DFT results

| compound | symmetry | case | method | γ_surf [J m⁻²] | measured |
|---|---|---|---|---|---|
| carbon (C) | Immm | (0 0 1) facet | r2SCAN+rVV10 | 0.13 | C (graphite, P63/mmc): mean surface energy 0.11 J/m² (powder) |
| gallium sesquioxide (Ga2O3) | P63/mmc | (10-14) facet | r²SCAN | 1.21 | - |
| Mo2Tc2C3 | P-6m2 | (10-15) facet | r²SCAN | 3.46 | - |
| CoNi2B3 | Cmcm | (1 9 0) facet | r²SCAN | 2.26 | - |